Simulation summary

| Formula | Symmetry | Theory | Result |
|---|---|---|---|
| AgPtTeO6 | C2/c, no. 15 | r²SCAN | G-modulus 41.1 GPa; Young modulus 110 GPa; Poisson's coefficient ν 0.33; ρ_calc 7.73 g cm⁻³; bulk modulus B 91.2 GPa; universal anisotropy 2.3 |
| PbFeO3 | R-3, no. 148 | HSE06 | computed energy band gap 0.00 eV |
| GaTeS3 | P2_1/c, no. 14 | r²SCAN with spin–orbit coupling | band gap E_g including spin-orbit coupling (r2SCAN) 0.33 eV |
| AuSbTe2 | R-3m, no. 166 | r²SCAN+rVV10 | bulk elastic modulus 72 GPa |
| La2Rh6B | Fm-3m, no. 225 | r²SCAN | ε″ (interband, 0.5 eV) 53; ε″ (interband, 0.75 eV) 34; ε″ (interband, 1 eV) 21; ε″ (interband, 1.25 eV) 27; ε″ (interband, 1.5 eV) 26; ε″ (interband, 2 eV) 15 |
| C7H5BrO2 | P21/c | r²SCAN+rVV10 | C 2p orbital occupancy per atom 2.7; barycentre of the filled part of the C 2p band referenced to the valence band edge E_v -5.20 eV; H 1s orbital occupancy per atom 0.6; barycentre of the filled part of the H 1s band referenced to the valence band edge E_v -6.43 eV; O 2p orbital occupancy per atom 4.6; barycentre of the filled part of the O 2p band referenced to the valence band edge E_v -4.45 eV |
| Ba2Ga5Ge3 | P-4m2 | r²SCAN | average Bader charge of Ba 1.25 e; average Bader charge of Ga -0.22 e; average Bader charge of Ge -0.47 e |
| Na2TiCl6 | R-3 | r²SCAN | r2SCAN-calculated gap in the absence of spin-orbit effects 2.47 eV |
| YPd3Au4 | I4/mmm, no. 139 | r²SCAN | atomic volume 17.4 Å3/atom |
| Cs2NaRhH6 | P-3m1, no. 164 | HSE06 | computed energy band gap 4.40 eV |
| Ti3PdC | Cmcm, no. 63 | r²SCAN | bulk elastic modulus 168 GPa |
| Li2TeBr6 | P-31m, no. 162 | r²SCAN shifted to the HSE06 gap with spin–orbit coupling | zero-frequency electronic refractive index 2.36; electronic contribution to the dielectric constant 5.56; refractive index at a wavelength of 589 nm 2.65; birefringence in the long-wavelength limit 0.068; birefringence at a wavelength of 589 nm 0.088; absorption threshold for vertical transitions at α = 1 μm⁻¹ 2.53 eV |
| TlGeS2 | Pnma, no. 62 | r²SCAN+rVV10 | band gap pressure coefficient -136 meV/GPa; computed derivative of the band gap with respect to ln V 3.09 eV; computed change in the smallest direct energy gap per unit volumetric strain 2.39 eV; bulk modulus B 22.7 GPa |
| C12H16CoN6O2S2 | P-1 | r²SCAN+rVV10 | magnitude of e²qQ/h at the O site 8.74 MHz; position of the highest-frequency peak in the oxygen NQR spectrum 2.46 MHz; sulfur electric field gradient (V_zz) 21.4 ×10²¹ V/m²; asymmetry parameter η of the S EFG tensor 0.09; magnitude of e²qQ/h at the S site 35.8 MHz; position of the highest-frequency peak in the sulfur NQR spectrum 17.9 MHz |
| C4H8BF4LiO | P2_1/c, no. 14 | r²SCAN+rVV10 | O 2p orbital occupancy per atom 4.4; barycentre of the filled part of the O 2p band referenced to the valence band edge E_v -3.16 eV; F 2p orbital occupancy per atom 5.6; barycentre of the filled part of the F 2p band referenced to the valence band edge E_v -4.70 eV |
| Ta2Cr3Cu | P6_3/mmc, no. 194 | r²SCAN | Ta 5d orbital occupancy per atom 4.0; mean energy of the filled tantalum 5d states measured from the Fermi level -2.13 eV; Cr 3d orbital occupancy per atom 5.2; mean energy of the filled chromium 3d states measured from the Fermi level -1.94 eV; Cu 3d orbital occupancy per atom 9.6; mean energy of the filled copper 3d states measured from the Fermi level -3.82 eV |
| Mg5Rh4Zn | P4/mmm, no. 123 | r²SCAN | real part of the dielectric constant at a wavelength of 633 nm -12; ε″(633 nm) 15 |
| C24H26N4 | P-1, no. 2 | HSE06 | computed energy band gap 3.44 eV |
| La2S3 | Pnma | r²SCAN+rVV10 | VB1–VB2 splitting 0.00 eV |
| Fe2Ni | C2/m | r²SCAN | nickel electric field gradient (V_zz) -2.71 ×10²¹ V/m²; asymmetry parameter η of the Ni EFG tensor 0.29; magnitude of e²qQ/h at the Ni site 10.6 MHz; position of the highest-frequency peak in the nickel NQR spectrum 5.38 MHz |
| Pd2RhSe2 | Ibam, no. 72 | r²SCAN | Pd 4d orbital occupancy per atom 9.2; mean energy of the filled palladium 4d states measured from the Fermi level -2.88 eV; Rh 4d orbital occupancy per atom 8.2; mean energy of the filled rhodium 4d states measured from the Fermi level -3.29 eV; Se 4p orbital occupancy per atom 4.2; mean energy of the filled selenium 4p states measured from the Fermi level -5.07 eV |
| Y2Pt4AuGe3 | P-4m2, no. 115 | r²SCAN | wavelength of the dip in R(λ) 480 nm; R_min at the reflectivity dip 39 % |
| LaZr9O20 | P1, no. 1 | r²SCAN | O 2p orbital occupancy per atom 4.9; barycentre of the filled part of the O 2p band referenced to the valence band edge E_v -2.19 eV |
| La3Rh4Sn13 | Pm-3n | r²SCAN | density of states at the Fermi energy including spin-orbit interaction 0.30 per eV per atom |